Computed values

Formula & Symmetry & Case & Theory & Remark & Result \\
\hline
AgZnCdAlS$_{4}$ & I$\bar{4}$ & - & GGA-PBEsol & - & bulk modulus 72 GPa \\
Mg$_{2}$LaZn$_{3}$ & P6/mmm & Hg$_{\mathrm{Zn}}$, 1 out of 18 & HSE & - & substitution energy -0.3 eV \\
In8P3As4Sb & R3m & neutral Cu interstitial, 48-atom cell, from the pure elements & r2SCAN+rVV10 & doubtful: it includes the strain energy of another functional's geometry & ΔE$_{f}$ 1.7 eV \\
V2Sn & I4/mmm & (101) surface, 15.2 Å film & r²SCAN & - & workfunction 3.4 eV \\
AgCu & P4/mmm & - & EAM (force field) & - & bulk modulus 115 GPa \\
Sn$_{4}$BiTe$_{5}$ & R$\bar{3}$m & Bi$_{\mathrm{Te}}$[0] (site 3 of 3), 30-atom simulation cell, with respect to the elemental phases & MACE-MPA-0 (machine-learned potential) & - & ΔE$_{f}$ 0.5 eV \\
Bi$_{3}$Sb$_{2}$S & C2/m & - & PBEsol+D3 & - & density of electronic states g(E) within roughly 0.4 eV on either side of the Fermi level 0.478 states/eV per atom \\
UMoC$_{2}$ & Pnma & (001) facet, 11.0 Å slab & SCAN+rVV10 & - & workfunction 4.9 eV \\
CdZn$_{2}$HgS$_{3}$Se & P1 & - & GGA-PBEsol & - & average electron effective mass 0.09 m_0 \\
Sc$_{3}$Hf$_{2}$N$_{4}$ & C2/m & (001) facet, 20.2 Å slab & r²SCAN & - & specific surface energy 2.1 J/m² \\
Co$_{3}$Zn & P$\bar{6}$m2 & (11$\bar{2}$0) facet, 7.5 Å slab & LDA & - & workfunction 4.3 eV \\
MgZn2-type KNa$_{2}$ & - & Na$_{\mathrm{K}}$[0], 36 atoms per supercell & r²SCAN & - & density of electronic states g(E) within roughly 0.4 eV on either side of the Fermi level 0.549 states/eV per atom \\
CsCl-type ScAu & - & (110) facet, 4.7 Å slab & HSEsol & - & density of electronic states g(E) within roughly 0.2 eV on either side of the Fermi level 0.639 states/eV per atom \\
Y5Sc3As2P6 & R-3m & - & GGA-PBEsol & - & average volume per atom 21 Å3/atom \\
Fe3Ge & Fm-3m & Ag substituting for Fe (next to 8 Fe), 1 in 24 & N12 & - & density of electronic states g(E) within roughly 0.4 eV on either side of the Fermi level 0.939 states/eV per atom; spin polarization near E$_{F}$ -11.87 %; M$_{tot}$ per cell 38.04 Bohr magnetons; maximum spin magnetic moment on a single atom 2.461 Bohr magnetons \\
MgZn$_{6}$Te$_{7}$ & R3m & Te$_{\mathrm{Zn}}$[0] (site 6 of 6), 42-atom simulation cell, with respect to the elemental phases & MACE-MPA-0 (machine-learned potential) & - & ΔE$_{f}$ 2.4 eV \\